{"compound": "SrPt2Ge", "space_group": "P63/mmc", "system": "(10-10) surface, 3.8 Å film", "method": "r2SCAN+SOC", "remark": "doubtful: it includes the strain energy of another functional's geometry", "surface energy σ [J/m^2]": 1.51}
{"compound": "MgPbSn4Se6", "space_group": "P2/m", "system": "neutral O interstitial, 24-atom cell", "method": "r2SCANh", "calculated largest energy gap near the Fermi level [eV]": 0.242, "calculated electronic gap between occupied and empty levels [eV]": 0.242}
{"compound": "Hf5Zr2N7", "space_group": "I4/mmm, No. 139", "system": "substitutional lead impurity at the hafnium site (PbHf) (site 1 of 3), with 10% lead", "method": "HSE06", "mean density of states in a window of roughly ±0.4 eV centred on E_F [states/eV per atom]": 0.259}
{"compound": "Zr3S2Se4", "system": "neutral selenium vacancy (VSe) (site 2 of 2) in a sheet, cell size N_atoms = 27", "method": "HSE06", "ionization potential (IP) [eV]": 5.02}
{"compound": "YNi11Si", "space_group": "C2/m, No. 12", "system": "neutral antisite yttrium on the nickel sublattice (YNi) (next to 12 Ni, 1 Si and 1 Y), 26-atom cell, μ_i = μ_i(pure element)", "method": "SOGGA", "remark": "doubtful: it includes the strain energy of another functional's geometry", "formation enthalpy [eV]": -1.03}
{"compound": "TiAu4", "space_group": "C2/m, No. 12", "system": "substitutional lead impurity at the titanium site (PbTi), substitution level 1/6", "method": "LDA", "remark": "doubtful: it includes the strain energy of another functional's geometry", "energy of substitution [eV]": 2.32}
{"compound": "NbCu4", "space_group": "I4/m", "method": "EV93", "mean density of states in a window of roughly ±0.4 eV centred on E_F [states/eV per atom]": 0.601}
{"compound": "Sc4Os7Ge6", "space_group": "Im-3m, No. 229", "system": "neutral osmium vacancy (VOs) (6-fold site), cell size N_atoms = 34", "method": "PBEsol", "mean density of states in a window of roughly ±0.4 eV centred on E_F [states/eV per atom]": 0.677}
{"compound": "HfGe", "space_group": "Fm-3m, No. 225", "method": "PBEsol", "K_0 [GPa]": 126}
{"compound": "In5Ga2As7", "space_group": "Cm", "system": "Cd substituting for In (site 4 of 5), 1 in 15", "method": "r2SCAN", "length of lattice vector a [Å]": 7.322, "b-axis length [Å]": 4.228, "cell parameter along the c axis [Å]": 24.34, "⟨d⟩ from the doped site to its 4 NNs [Å]": 2.615, "per-atom volume change ΔV/V_0 [%]": -0.240}
{"compound": "YInAl6N8", "space_group": "Pm, No. 6", "system": "substitutional mercury impurity at the aluminum site (HgAl) (site 2 of 6), substitution level 1/12", "method": "r2SCAN", "length of lattice vector a [Å]": 5.596, "b-axis length [Å]": 3.265, "cell parameter along the c axis [Å]": 10.70, "⟨d⟩ from the doped site to its 4 NNs [Å]": 2.230, "per-atom volume change ΔV/V_0 [%]": 2.963}
{"compound": "TaV2SnS8", "space_group": "P2/m, No. 10", "system": "substitutional indium impurity at the vanadium site (In_{V}) (site 2 of 2), substitution level 1/4", "method": "rVV10", "mean density of states in a window of roughly ±0.4 eV centred on E_F [states/eV per atom]": 0.431, "near-E_F spin polarization [%]": 59.91, "total spin magnetic moment of the cell [Bohr magnetons]": 3.49, "maximum local spin moment [Bohr magnetons]": 1.443}